Simulation summary

formula  symmetry  system  functional  average DOS within approximately ±0.4 eV of the Fermi level [states/eV per atom]
HfZrV4  F-43m  neutral antisite vanadium on the zirconium sublattice, calculated in a cell of 24 atoms  MS-B86bl  1.883
LaIr2Ga2  P4/nmm  neutral iridium vacancy defect (VIr) (4-fold site), calculated in a cell of 30 atoms  optPBE-vdW  0.585